DFT results

Within PBEsol, EuMg6In2 (P4/mmm, #123) is found to have a Voigt–Reuss–Hill shear modulus of 18.54 GPa, a Hill Young's modulus E_H of 47.98 GPa, an elastic constant C11 of 58.93 GPa, an elastic constant C12 of 18.41 GPa, an elastic constant C13 of 36.50 GPa and an elastic constant C33 of 53.01 GPa.
Within PBEsol, Al4BAs3Sb2 (R3m, #160) (at 0.5 GPa) is found to have an atomic volume of 23 Å^3/atom.
La2AlTe (Cmcm, #63) (on the lattice of La2InTe) was studied in PBEsol, where its minimum optical phonon frequency ω_min at the Γ point (imaginary modes negative) equals 36.67 1/cm.
Pb5SeTe4 (C2/m, #12) was studied in LDA (remark: doubtful), where its average electron effective mass equals 0.12 m0.
TiRh5 (Cmmm, #65) (-1% uniaxial strain along [001]) was studied in r²SCAN, where its density of states within about 0.2 eV of the Fermi energy equals 1.022 states/eV per atom, its strain energy equals 1.150 meV atom⁻¹ and its uniaxial stress (tension positive) equals -2.627 GPa.
Within vdW-DF-C09, Lu4Ir2AgAuC2 (I4/mmm, #139) (+2.25% shear strain between [100] and [001]) is found to have a density of states within about 0.2 eV of the Fermi energy of 0.275 states/eV per atom.
Within HSE06+D3, Mg2H2O3 (P-3m1, #164) (-1% uniaxial strain along [11-20]) (remark: without LO-TO splitting) is found to have an ω_max(Γ) of 3988 1/cm.
RbRhTe2 (P-3m1, #164) was studied in PET-MAD-S 1.6 (machine-learned potential), where its formation energy equals -0.7 eV/atom.
MoSnSSe3 (P3m1, #156) was studied in HISS+SOC, where its density of states within about 0.2 eV of the Fermi energy equals 0.190 states/eV per atom.
Na2Al2Se3S (P1, #1) was studied in PET-OMat-S (machine-learned potential), where its isotropic aggregate V_S equals 1.847 km s⁻¹ and its Debye temperature from elastic constants equals 205.6 K.
Within r²SCAN, Sc3As2S (Immm, #71) (-1% biaxial strain in the (100) plane) is found to have a maximum distance from Sc to its first-shell neighbors of 2.693 angstrom and a perpendicular strain ε_⊥ along the (100) normal of 0.602 %.
Experimentally, unstrained MnAlGe (Cu2Sb type, P4/nmm) has a saturation moment per atom of 0.567 μB. Cu2Sb-type MnAlGe (+1% biaxial strain in the (110) plane) was studied in r2SCAN+rVV10, where its net magnetic moment μ equals 0.8 μ_B/atom.